Simulation summary

BaSrPb (F-43m) / PET-OMAD-S (machine-learned potential) / shear modulus (VRH average) 7.94 GPa / Young's modulus (Voigt–Reuss–Hill average) 20.90 GPa / C<sub>11</sub> 35.81 GPa / C<sub>12</sub> 10.55 GPa / C<sub>44</sub> 5.76 GPa / ν (Hill average) 0.316
Be1 Mg3 S4 (P-43m) / PET-OMat-S+D3(BJ) (machine-learned potential) / shear modulus (VRH average) 25.30 GPa / Young's modulus (Voigt–Reuss–Hill average) 67.46 GPa / C<sub>11</sub> 89.31 GPa / C<sub>12</sub> 56.65 GPa / C<sub>44</sub> 33.92 GPa / frequency of the highest optical mode at Γ in the computed cell 487.9 cm-1
Cs4BiAsSb4 (Fmm2) / PET-MAD-S 1.6 (machine-learned potential) / shear modulus (VRH average) 4.55 GPa / Young's modulus (Voigt–Reuss–Hill average) 11.63 GPa / ν (Hill average) 0.279 / longitudinal wave velocity of the polycrystalline aggregate 1.834 km s⁻¹ / shear sound speed (polycrystalline) 1.015 km s⁻¹ / θ<sub>D</sub>^el 91.98 K
YPdSn (P-62m) / SevenNet-l3i5 (machine-learned potential) / shear modulus (VRH average) 20.56 GPa / Young's modulus (Voigt–Reuss–Hill average) 57.33 GPa / C<sub>11</sub> 126.8 GPa / C<sub>12</sub> 76.75 GPa / C<sub>13</sub> 82.54 GPa / C<sub>33</sub> 91.99 GPa
Ca7 Mg1 Si4 (P-43m) / PET-OMAD-S (machine-learned potential) / shear modulus (VRH average) 23.80 GPa / Young's modulus (Voigt–Reuss–Hill average) 59.48 GPa / frequency of the highest optical mode at Γ in the computed cell 248.9 cm-1 / ΔH<sub>mix</sub> relative to Mg<sub>2</sub>Si (Fm-3m) and Ca<sub>2</sub>Si (Fm-3m) 11.69 meV/atom / ν (Hill average) 0.250 / longitudinal wave velocity of the polycrystalline aggregate 5.943 km s⁻¹
H2AlCl5 (P1) / rVV10 / shear modulus (VRH average) 5.25 GPa / Young's modulus (Voigt–Reuss–Hill average) 13.06 GPa / ν (Hill average) 0.243
B1 Ga1 Ta2 (R3m) / PET-OMAD-S (machine-learned potential) / shear modulus (VRH average) 92.49 GPa / Young's modulus (Voigt–Reuss–Hill average) 234.9 GPa / C<sub>11</sub> 276.4 GPa / C<sub>12</sub> 97.45 GPa / C<sub>13</sub> 129.8 GPa / C<sub>33</sub> 265.5 GPa
CdPbAs2 (I-42d) / GGA-PBEsol / shear modulus (VRH average) 18.92 GPa / Young's modulus (Voigt–Reuss–Hill average) 50.30 GPa / C<sub>11</sub> 64.17 GPa / C<sub>12</sub> 41.68 GPa / C<sub>13</sub> 41.12 GPa / C<sub>33</sub> 65.77 GPa